DFT results

WSrBa₂O₆ (C2/m) was studied in PBE0, where its magnetic moment equals 0.00 μ_B/atom.
Within r²SCAN, Ni₂O₃ (R-3) is found to have an atomic volume of 8.9 Å³/atom.
MoCrF₅ (P-1) was studied in r2SCAN+U, where its magnetic moment equals 0.00 μ_B/atom.
AlCsBr₄ (Pnma) was studied in r2SCAN+rVV10, where its ρ_calc equals 3.64 g/cm3, its formation energy with respect to competing phases equals 5 meV per atom and its cohesive energy equals 3.37 eV per atom.
Within r2SCAN+U, VMn₃F₈ (Cmmm) is found to have an atomic volume of 13.0 Å³/atom.
Within PBE, CsBaBr2Cl (Pnma) is found to have an enthalpy of formation of -2.18 eV per atom.
Within r²SCAN, FeMnCu₂S₄ (I-42m) is found to have a max. atomic moment of 3.69 μ_B, a magnetization of 0.08 T, a spin polarization ratio at the Fermi energy (absolute value) of 68 % and an energetic preference for ferromagnetism over the lowest-lying alternative ordering of -92 meV per magnetic atom.
CrCsSe₂ (R-3m) was studied in PBE, where its enthalpy of formation equals -0.76 eV per atom.
Within r2SCAN+U, Co₂ZnO₄ (Fd-3m) (spin polarisation off) is found to have an atomic volume of 9.4 Å³/atom.
Cr₅RbTe₂Se₆ (C2/m) was studied in r2SCAN fit to orders, where its spin-wave bandwidth (total-energy mapping method) equals 84 meV, its Curie-Weiss temperature from energy mapping equals 292 K and its spin stiffness D (fit to magnetic orderings) equals 101 meV Å².
Within r2SCAN+U, Sr2CrRuO6 (Cmc21) is found to have a max. atomic moment of 2.17 μ_B, a magnetization of 0.00 T and an energetic preference for ferromagnetism over the lowest-lying alternative ordering of -271 meV per magnetic atom.
Within r²SCAN, VRu2Rh (Cmcm) (no spin) is found to have an enthalpy of formation of -0.24 eV per atom.